Computed values

Ag2MnSiS4 [I-42m] by r2SCAN → electric field gradient V_zz at Ag -5.85 ×10²¹ V/m², EFG asymmetry parameter η at the Ag site 0.00, electric field gradient V_zz at Mn 5.04 ×10²¹ V/m², EFG asymmetry parameter η at the Mn site 0.00, unsigned quadrupole coupling constant (QCC) of Mn 40.2 MHz, highest pure quadrupole resonance frequency of manganese 12.1 MHz
Pd8SiSb2 [C2/m] by r2SCAN → electric field gradient V_zz at Si 2.32 ×10²¹ V/m², EFG asymmetry parameter η at the Si site 0.48, electric field gradient V_zz at Sb -2.69 ×10²¹ V/m², EFG asymmetry parameter η at the Sb site 0.90, unsigned quadrupole coupling constant (QCC) of Sb 35.3 MHz, highest pure quadrupole resonance frequency of antimony 9.48 MHz
Y3CuGa3Ge2 [P-62m] by r2SCAN → electric field gradient V_zz at Y 2.69 ×10²¹ V/m², EFG asymmetry parameter η at the Y site 0.50, electric field gradient V_zz at Cu -2.27 ×10²¹ V/m², EFG asymmetry parameter η at the Cu site 0.00, unsigned quadrupole coupling constant (QCC) of Cu 12.1 MHz, highest pure quadrupole resonance frequency of copper 6.03 MHz
Y2Co2In [C2/c] by r2SCAN → electric field gradient V_zz at In -5.34 ×10²¹ V/m², EFG asymmetry parameter η at the In site 0.51, unsigned quadrupole coupling constant (QCC) of In 99.6 MHz, highest pure quadrupole resonance frequency of indium 16.2 MHz
KYC8O8 [P4/mcc] by r2SCAN → electric field gradient V_zz at K 2.43 ×10²¹ V/m², EFG asymmetry parameter η at the K site 0.00, unsigned quadrupole coupling constant (QCC) of K 3.55 MHz, highest pure quadrupole resonance frequency of potassium 1.77 MHz, electric field gradient V_zz at Y 3.98 ×10²¹ V/m², EFG asymmetry parameter η at the Y site 0.00
Ca3In2Ge3 [Cmcm] by r2SCAN → electric field gradient V_zz at In 3.88 ×10²¹ V/m², EFG asymmetry parameter η at the In site 0.57, unsigned quadrupole coupling constant (QCC) of In 72.4 MHz, highest pure quadrupole resonance frequency of indium 11.7 MHz
Y5Sc2 [C2/c] by r2SCAN → electric field gradient V_zz at Sc 0.38 ×10²¹ V/m², EFG asymmetry parameter η at the Sc site 0.43, unsigned quadrupole coupling constant (QCC) of Sc 2.03 MHz, highest pure quadrupole resonance frequency of scandium 0.427 MHz
ordered Na0.75Li0.25AgCl2 [R-3m] by r2SCAN → electric field gradient V_zz at Na 0.099 ×10²¹ V/m², EFG asymmetry parameter η at the Na site 0.87, unsigned quadrupole coupling constant (QCC) of Na 0.248 MHz, highest pure quadrupole resonance frequency of sodium 0.139 MHz, electric field gradient V_zz at Li 0.00 ×10²¹ V/m²
Tl5InO4 [C2/m] by r²SCAN+rVV10 → electric field gradient V_zz at In 5.47 ×10²¹ V/m², EFG asymmetry parameter η at the In site 0.06, unsigned quadrupole coupling constant (QCC) of In 102 MHz, highest pure quadrupole resonance frequency of indium 17.0 MHz
La15FeGe9 [P63mc] by r2SCAN → electric field gradient V_zz at Fe -7.48 ×10²¹ V/m², EFG asymmetry parameter η at the Fe site 0.00
Ba3AuP [P21/m] by r²SCAN+rVV10 → electric field gradient V_zz at P 0.65 ×10²¹ V/m², EFG asymmetry parameter η at the P site 0.01
CsAuSe2S [C2/c] by r²SCAN+rVV10 → electric field gradient V_zz at S -25.8 ×10²¹ V/m², EFG asymmetry parameter η at the S site 0.44, unsigned quadrupole coupling constant (QCC) of S 43.3 MHz, highest pure quadrupole resonance frequency of sulfur 22.4 MHz
La2Ru2GaSn [Cm] by r2SCAN → electric field gradient V_zz at Ga -9.94 ×10²¹ V/m², EFG asymmetry parameter η at the Ga site 0.98, unsigned quadrupole coupling constant (QCC) of Ga 41.1 MHz, highest pure quadrupole resonance frequency of gallium 23.6 MHz, electric field gradient V_zz at Sn 16.3 ×10²¹ V/m², EFG asymmetry parameter η at the Sn site 0.91
ordered Sr0.5Ca0.5AuZn [P-3m1] by r2SCAN → electric field gradient V_zz at Sr -4.34 ×10²¹ V/m², EFG asymmetry parameter η at the Sr site 0.00, unsigned quadrupole coupling constant (QCC) of Sr 32.0 MHz, highest pure quadrupole resonance frequency of strontium 5.33 MHz, electric field gradient V_zz at Ca -0.68 ×10²¹ V/m², EFG asymmetry parameter η at the Ca site 0.00
Zr6NiTe2 [P-62m] by r2SCAN → electric field gradient V_zz at Ni 2.20 ×10²¹ V/m², EFG asymmetry parameter η at the Ni site 0.00, unsigned quadrupole coupling constant (QCC) of Ni 8.63 MHz, highest pure quadrupole resonance frequency of nickel 4.31 MHz, electric field gradient V_zz at Te -5.56 ×10²¹ V/m², EFG asymmetry parameter η at the Te site 0.00
LaNi2O4 [C2/c] by r²SCAN+U → electric field gradient V_zz at La -11.0 ×10²¹ V/m², EFG asymmetry parameter η at the La site 0.69, unsigned quadrupole coupling constant (QCC) of La 54.7 MHz, highest pure quadrupole resonance frequency of lanthanum 11.1 MHz
La3MgAg4 [P4/mmm] by r2SCAN → electric field gradient V_zz at Mg 0.29 ×10²¹ V/m², EFG asymmetry parameter η at the Mg site 0.00, unsigned quadrupole coupling constant (QCC) of Mg 1.41 MHz, highest pure quadrupole resonance frequency of magnesium 0.424 MHz, electric field gradient V_zz at Ag 4.46 ×10²¹ V/m², EFG asymmetry parameter η at the Ag site 0.22
Rh2NiGe [Fmmm] by r2SCAN → electric field gradient V_zz at Ni -2.02 ×10²¹ V/m², EFG asymmetry parameter η at the Ni site 0.63, unsigned quadrupole coupling constant (QCC) of Ni 7.92 MHz, highest pure quadrupole resonance frequency of nickel 4.22 MHz, electric field gradient V_zz at Ge 1.22 ×10²¹ V/m², EFG asymmetry parameter η at the Ge site 0.41
Sr3Cu3Si [C2/m] by r2SCAN → electric field gradient V_zz at Si -0.90 ×10²¹ V/m², EFG asymmetry parameter η at the Si site 0.90
BaIn [I4/mmm] by r2SCAN → electric field gradient V_zz at In 0.50 ×10²¹ V/m², EFG asymmetry parameter η at the In site 0.32, unsigned quadrupole coupling constant (QCC) of In 9.28 MHz, highest pure quadrupole resonance frequency of indium 1.53 MHz
Sr2IrGe [Amm2] by r2SCAN → electric field gradient V_zz at Ge 6.09 ×10²¹ V/m², EFG asymmetry parameter η at the Ge site 0.62, unsigned quadrupole coupling constant (QCC) of Ge 28.9 MHz, highest pure quadrupole resonance frequency of germanium 4.66 MHz
Mg2RhGe2 [P4/mbm] by r2SCAN → electric field gradient V_zz at Ge -8.08 ×10²¹ V/m², EFG asymmetry parameter η at the Ge site 0.56, unsigned quadrupole coupling constant (QCC) of Ge 38.3 MHz, highest pure quadrupole resonance frequency of germanium 6.22 MHz
NaCu2SbCl6 [R-3] by r²SCAN+rVV10 → electric field gradient V_zz at Cl -10.2 ×10²¹ V/m², EFG asymmetry parameter η at the Cl site 0.95, unsigned quadrupole coupling constant (QCC) of Cl 20.1 MHz, highest pure quadrupole resonance frequency of chlorine 11.5 MHz
RbAc2AgS4 [Cmcm] by r²SCAN+rVV10 → electric field gradient V_zz at Ac 6.66 ×10²¹ V/m², EFG asymmetry parameter η at the Ac site 0.22